DFT-PBEsol run on L11 CoPt(10-10), 6.2 Å slab finished: surface energy = 2.28 J/m2
WC run on PtInGa(110) (F-43m), 8.8 Å slab (remark: doubtful: it includes the strain energy of another functional's geometry) finished: surface energy = 1.03 J/m2